* cubic copper(I) iodide (100)/tetragonal CuBSe$_{2}$ (110) heterojunction: r2SCAN+rVV10 with HSE06 band edges VBO (CuI − CuBSe$_{2}$) 0.736 eV, CBO (CuI − CuBSe$_{2}$) 0.947 eV
* cubic ScPt (110)/tetragonal tin dioxide (100): r2SCAN+rVV10 minimum distance across the interface d$_{min}$ 1.99 Å, interface dipole -2.28 eV